Task: estimate the LAK on r2SCAN geometries result for a Ga atom (bonded to 4 O; 3.97 Å from the defect) at an O vacancy holding one H (charge +1; as H on metal; the missing O was bonded to 1 Ga and 2 Zn; nearest metals Ga at 1.8 Å, Zn at 2.1 Å, Zn at 2.8 Å, In at 3.1 Å and Ga at 3.7 Å) in InGaZnO₄ in a low-density amorphous state at 4.75 g/cm³ (remark: such values missed their lab check; a learned potential made the glass).
Answer: ⁷¹Ga quadrupole coupling constant (C_Q) 34.5 MHz